First-principles data

## 4H-silicon carbide, substitutional aluminum on the silicon site next to fluorine in an interstitial position, at the h site of Si, total magnetic moment 0 μ_B for q = 0 and 1 μ_B for q = -1, metastable configuration for q = 0
hybrid DFT (HSE06) results
remark: one charge is never the lowest (negative U); such values missed their lab check
Franck–Condon relaxation energy in charge state 0 after a vertical transition from charge state -1: 1.96 eV

## fluorinated monoclinic ZrO2(001) with 7.5 bridging F per nm², recoil ejection of Zr from the surface, kick along the outward normal to the Zr atom, which has 4 Zr-O and 2 Zr-F bonds to the surface and lies 1.14 Å below the highest atom, 1.07 nm² cell at 0 K, one trajectory after a recoil of 13.94 eV, the departing fragment being the kicked atoms with any ligands that hung on them, less any that have broken away
r2SCAN molecular dynamics results
M_frag (atomic spheres) at 141.26 fs: 0.00 μB
M_frag (atomic spheres) at 186.18 fs: 0.00 μB
M_frag (atomic spheres) at 235.54 fs: 0.00 μB

## the gas-phase ligand exchange W((CH3)3CN)2(N(CH3)2)2 + AlH3 → WH((CH3)3CN)2(N(CH3)2) + AlH2(N(CH3)2)
PW6B95-D3(BJ)//ωB97X-D3(BJ) (ωB97X-V for some structures) results
remark: not checked against measurements
enthalpy of the singlet transition state for step 2 of 2 relative to the separated reactants at 298 K: -108.5 kJ mol⁻¹

## cubic zinc telluride, substitutional aluminum on the zinc site next to substitutional phosphorus on the tellurium site, charge 0, C3v symmetry, atom: the defect's P, with 1 Al and 3 Zn as neighbours
DFT (r2SCAN) results
remark: the defect has a further local mode, which wasn't calculated; further local modes may be missing
ω_E (stiffest axis, all other atoms clamped): 319 cm⁻¹
middle principal Einstein frequency of the atom with the rest of the lattice held fixed: 296 cm⁻¹
ν̃_E (softest axis, all other atoms fixed): 296 cm⁻¹

## baddeleyite-type hafnium oxide, substitutional niobium on the hafnium site next to fluorine in an interstitial position, charge -1, spin 1/2, about C1 symmetry, nucleus: Hf with 7 O at 2.05 to 2.26 Å, 3.42 Å from the atom with the most spin
hybrid DFT (HSE06) results
remark: hardly checked against measurements for such a metal; the isotropic part lacks core polarization
¹⁷⁷Hf isotropic hyperfine parameter a_iso: 8.71 MHz
¹⁷⁷Hf anisotropic hyperfine parameter b (A∥ = a + 2b): 0.62 MHz

## orthorhombic Hf0.5Zr0.5O2(100) on amorphous SiO2, O vacancy with added 2 H (charge 0; 0.3 Å into the amorphous SiO2 from the interface; nearest its centre are H at 1.4 Å, O at 1.5 Å and O at 1.8 Å) in a stack
PBEsol on HSE06 geometries results
remark: atoms' shifts narrowly missed their lab check; one small model of the interface; the alloy is an ordered stand-in; atoms move off their sites
initial-state O 1s binding energy shift due to the defect, for a single atom 4.1 Å from the defect centre: 0.10 eV
initial-state O 1s binding energy shift due to the defect, for a single atom 4.3 Å from the defect centre: -0.16 eV
initial-state Si 2p binding energy shift due to the defect, for a single atom 4.4 Å from the defect centre: 0.17 eV
defect-induced initial-state O 1s binding-energy shift for one atom 4.5 Å from the defect center (lower-valued of 2 site types at that distance): 0.05 eV
initial-state contribution to the defect-induced O 1s binding-energy shift ΔE_B of an individual atom 4.5 Å from the defect center (algebraically higher of 2 distinct shifts at that distance): 0.35 eV
initial-state Si 2p binding energy shift due to the defect, for a single atom 5.2 Å from the defect centre: 0.16 eV

## rutile SnO2(110) fluorinated to a coverage of 9.3 F atoms/nm², ligand transfer F* + Hhfac → hfac* + HF, which hands hfac to a top Sn atom (originally bonded to 5 O and 1 F), lateral cell area of 1.29 nm²
RPBE//r2SCAN+rVV10 results
remark: not checked against measurements; its electronic state is in doubt; sensitive to the slab's thickness
reaction energy from the separated reactants to the separated products: 1.50 eV
energy to desorb the gaseous product: -0.01 eV

## Al(111) (clean surface), C atom (in C3H9Si; bonded to 3 H and Si; one of 3 alike) of the adsorbed product of the step SiHMe3 → SiMe3* + H*, coverage 0.91 × 10¹⁴ cm⁻²
r2SCAN+rVV10 results
remark: the product may have lower forms
min. C-H bond distance: 1.09 angstrom
longest C-H bond distance: 1.10 angstrom
bonded C–Si distance: 1.88 angstrom
Δz above the uppermost heavy atom of the adsorbate-free surface: 3.5 angstrom

## the reaction SiH(CH3)3* → Si(CH3)3* + H* on Ru(0001) precovered with 5.9 CH3 per nm², 1.02 nm² cell
harmonic transition-state theory on optB88-vdW//rev-vdW-DF2 results
remark: the same calculation in rev-vdW-DF2 missed its lab check on clean surfaces' barriers; any barrier to entering the layer is left out; may be too fast, as any rise to the separated fragments isn't counted
log₁₀ of the reaction probability per gas-surface collision at 300 °C, without blocking by the layer: -1.5

## single Cr adatom on the Cu(111) surface
transition-state theory on r2SCAN+rVV10 results
remark: this method missed its lab check on barriers; only a scale, as the barrier is under 3 kT
surface-diffusion hop rate per path, lowest-barrier direction, 25 °C: 5.5e+11 s⁻¹
surface-diffusion hop rate per path, lowest-barrier direction, 100 °C: 6.8e+11 s⁻¹
surface-diffusion hop rate per path, lowest-barrier direction, 250 °C: 8.5e+11 s⁻¹
surface-diffusion hop rate per path, lowest-barrier direction, 400 °C: 9.7e+11 s⁻¹

## an O vacancy near the interface of orthorhombic HfO2(100) on amorphous SiO2, 5.8 Å into the orthorhombic HfO2 from interface 1, total charge 0, reaction: among the atoms of the O vacancy + H2, a step that breaks Hf-H and forms Hf-H and Hf-H
hybrid DFT (HSE06) results
remark: one path at one site in one model; the start was held apart, and is no minimum; not checked against measurements
IS energy referenced to the separated reactants, neutral site and gas-phase H2: -0.37 eV

## one Pb atom on free-standing monolayer 1T-SnS2 with one S vacancy in the upper face
rev-vdW-DF2 on r2SCAN+rVV10 geometries results
remark: not checked against measurements
penetration barrier from above, relative to the landing site: 1.57 eV
permeation barrier through the sheet from the lower side, relative to the adsorption site where the atom lands: 1.65 eV

## amorphous In-Ga-Zn-O (In:Ga:Zn = 2:3:1), Ga atom (bonded to 4 O; to 5 O without the defect; 2.40 Å from the defect) at an O vacancy holding one H (charge +1; as H on metal; the missing O was bonded to 3 In and 1 Ga; nearest metals In at 2.3 Å, In at 2.4 Å, Ga at 2.4 Å, In at 2.5 Å and Ga at 2.8 Å)
LAK on r2SCAN geometries results
remark: such values missed their lab check; a learned potential made the glass
⁷¹Ga C_Q: 13.0 MHz

## initially unpassivated niobium (110) surface with fluorine adsorbed to an areal density of 3.3 atoms/nm², removal of one surface atom as NbF3(g), lateral cell area of 0.92 nm²
rev-vdW-DF2//r2SCAN+rVV10 results
remark: not checked against measurements; an upper bound
lowest removal energy found among the sites, with any ligands supplied by the surface: 7.10 eV

## the reaction Ir(MeCp)(cod)(g) + 9/2 CH3CH(CH3)OH(g) → Ir(s) + 9/2 CH3C(CH2)OH(g) + 7 C2H4(g), cod: 1,5-cyclooctadiene
ωB97M(2) with measured sublimation enthalpies results
remark: the same calculation in ωB97M-V missed its lab check
enthalpy of reaction at 298 K: 8.02 eV

## amorphous Ga-Zn-O with Ga:Zn = 5:1, Ga atom (with a share of the trapped electrons; neighbours O at 1.86, 1.94 and 1.94 Å; nearest metal Ga at 2.54 Å; 4.01 Å from the defect) at interstitial H (charge -1; as a hydroxyl; nearest metals Ga at 2.3 Å, Ga at 2.3 Å, Zn at 3.0 Å, Ga at 3.0 Å and Ga at 3.1 Å)
r2SCAN ΔSCF results
remark: not checked against measurements; a learned potential made the glass; the structure isn't a minimum in HSE06; metals trap two of the electrons; without the cell's charged background, about 0.2 eV higher per unit of positive charge
Ga 2p BE shift vs. mean Ga BE of the defect-free film: -0.29 eV

## [Hf(OH)6]²⁻(aq) + C2H4O3(aq) ⇌ [Hf(C2H2O3)(OH)4]²⁻(aq) + 2 H2O, ligand, in any protonation state: glycolate
r2SCAN-D4/SMD//B3LYP-D4 with no outer waters results
remark: not checked against measurements, and ωB97M-V/SMD's mean absolute error on binding constants is 9.3 log units
log K at 25 °C: 14.7

## reaction Mo((CH3)3CN)2(N(CH3)2)2* → Mo((CH3)3CN)2(N(CH3)2)* + N(CH3)2* on Mo(321) precovered with 3.0 N(CH3)2 per nm², simulation cell of 1.67 nm² in the surface plane
harmonic transition-state theory on optB88-vdW//rev-vdW-DF2 results
remark: the same calculation in rev-vdW-DF2 missed its lab check on clean surfaces' barriers; the program warned about an electronic state; an adsorbed state may be short-lived; may be too fast, as any rise to the separated fragments isn't counted
log₁₀ of the forward rate constant k_f (s⁻¹) at 200 °C: -6.0
log₁₀ of the forward rate constant k_f (s⁻¹) at 300 °C: -3.9
log₁₀ of the forward rate constant k_f (s⁻¹) at 400 °C: -2.5

## bond scission CH3* → CH2* + H* on Al/Co-terminated CoAl(110) bearing 7.7 coadsorbed CH3 per nm², simulation cell of 0.91 nm² in the surface plane
harmonic transition-state theory on r2SCAN+rVV10//rev-vdW-DF2 results
remark: the same calculation in rev-vdW-DF2 missed its lab check on clean surfaces' barriers; the energy of spin polarization is rev-vdW-DF2's; the program warned about an electronic state; the slab's lower magnetic state isn't used
log₁₀ of the forward rate constant k_f (s⁻¹) at 200 °C: 10.4
log₁₀ of the forward rate constant k_f (s⁻¹) at 300 °C: 10.8
log₁₀ of the forward rate constant k_f (s⁻¹) at 400 °C: 11.2

## molybdenum mononitride (space group Pnma, orthorhombic), Mg dissolved, element-rich limits at μ_i = μ_i(pure element) or where a vacancy formation energy reaches zero, other compounds neglected
optB86b-vdW on r2SCAN geometries results
remark: not checked against measurements; the perfect host can distort, which makes this less sure; this route is in doubt
equilibrium activation energy for diffusion by the interstitial mechanism, relative to its most stable site (Mo-rich limit): 9.85 eV
equilibrium activation energy for diffusion by the interstitial mechanism, relative to its most stable site (N-rich limit): 10.93 eV

## diamond cubic silicon (space group Fd-3m, cubic), substitutional zinc atom next to chromium in an interstitial position, charge 0, spin 2, about Cs symmetry, nucleus: Zn with 4 Si at 2.28 to 2.53 Å and 1 Cr at 2.45 Å, part of the defect, 2.45 Å from the atom with the most spin
hybrid DFT (HSE06) results
remark: the isotropic part lacks core polarization
smallest-magnitude principal value of the ⁶⁷Zn hyperfine tensor: -0.49 MHz
principal component of A(⁶⁷Zn) with the second-largest absolute value: -0.70 MHz
principal component of A(⁶⁷Zn) with the largest absolute value: -5.12 MHz

## yttrium-doped HfO2 in the polar Pca2_1 phase, Y on 6.25% of cation sites with compensating V_O on 1.56% of O sites, +1% biaxially strained (111) film, disorder represented by a single Hf30Y2O63 SQS, concerted polarization flip via Pbcm as the oxygens pass between cations from one side of their plane to the other
DFT-PBEsol results
remark: not checked against measurements
polarization reversal barrier: 169.4 meV per formula unit
relative energy of the reversed state (initial state = 0, dopants not redistributed): -0.1 meV per formula unit
half the switched polarization along c: 68.3 μC cm⁻²

## reaction ZrCp2Cl* → ZrCpCl* + (Cp)* on Si-terminated ZrSi2(021) (axes c < a < b)
rev-vdW-DF2 results
remark: this method puts whole depositions too far uphill
reaction energy for separately adsorbed reactants and products: -0.49 eV

## amorphous Ga-Zn-O with Ga:Zn = 1:2, Zn atom (bonded to 4 O; to 5 O without the defect; 3.64 Å from the defect) at interstitial H (charge +1; as a hydroxyl; nearest metals Zn at 2.2 Å, Ga at 2.5 Å, Zn at 2.5 Å, Zn at 2.9 Å and Ga at 3.0 Å)
DFT (r2SCAN) results
remark: such values missed their lab check; a learned potential made the glass
zinc-67 quadrupolar coupling C_Q: -21.1 MHz
asymmetry parameter η of the electric field gradient tensor: 0.88